Simulation summary

amorphous In-Ga-Zn oxide (In:Ga:Zn = 4:2:3), mean spectrum of 8 random O atoms, defect-free, quenched sample 4, 1 eV broadening, energy scale calibrated to ZnO's measured peak by r2SCAN with a full core hole (remark: not checked against measurements; a learned potential made the glass) → absorption cross-section at the only O K-edge peak 0.84 Mb